Simulation summary

| Compound | Space group | Functional | CBM effective mass [m_e] |
|---|---|---|---|
| Sr<sub>3</sub>As<sub>2</sub>O | Pbam, orthorhombic | r2SCAN+rVV10 | 0.65 |
| Ta2Sb2S7 | Imm2 | r2SCAN+rVV10 | 0.64 |
| AgAuCl6 | C2/m | r2SCAN+rVV10 | 0.65 |
| KSrIrH<sub>6</sub> | F-43m, cubic | r2SCAN | 0.62 |
| β-PtI<sub>2</sub> | - | r2SCAN+rVV10 | 0.69 |
| C13H17NO4 | P-1 | r2SCAN+rVV10 | 6.00 |
| CaAgScSe<sub>3</sub> | Cmcm, orthorhombic | r2SCAN | 0.93 |
| CsRb<sub>4</sub>CuO<sub>2</sub>Se | P4/mmm, tetragonal | r2SCAN+rVV10 | 0.90 |
| Gd2GeWO8 | I-4 | r2SCAN | 2.80 |
| Li2BaSnSe4 | I-42m, tetragonal | r2SCAN+rVV10 | 0.51 |
| K2Mn2(SO4)3 | P213 | r2SCAN+U | 0.55 |
| PdSnS<sub>3</sub> | C2/m, monoclinic | r2SCAN+rVV10 | 0.46 |
| Ba3SnTe4 | P4/mmm | r2SCAN+rVV10 | 0.23 |
| Tl<sub>2</sub>SnClF<sub>5</sub> | I4mm, tetragonal | r2SCAN+rVV10 | 0.66 |
| Tb6NiBr10 | P-1 | r2SCAN+rVV10 | 0.75 |
| CaSnO<sub>3</sub> | Imma, orthorhombic | r2SCAN | 0.39 |
| Ga<sub>3</sub>Cm(BO<sub>3</sub>)<sub>4</sub> | R32, rhombohedral | r2SCAN | 14.00 |
| K<sub>3</sub>MgBr<sub>5</sub> | I4/mcm, tetragonal | r2SCAN+rVV10 | 0.36 |
| MgNiCo2O6 | P-1 | r2SCAN+U | 9.50 |
| Tl3Pr2DyTe6 | C2/m, monoclinic | r2SCAN+rVV10 | 0.62 |
| TlAgPaTe<sub>3</sub> | Cmcm, orthorhombic | r2SCAN+rVV10 | 4.00 |
| RbBe<sub>2</sub>B<sub>2</sub>O<sub>4</sub>(BO<sub>3</sub>) | Pmn2<sub>1</sub>, orthorhombic | r2SCAN | 0.66 |
| TlVBr<sub>4</sub> | C2/m, monoclinic | r2SCAN+U+rVV10 | 2.40 |
| VOF<sub>3</sub> | Cm, monoclinic | r2SCAN+rVV10 | 34.00 |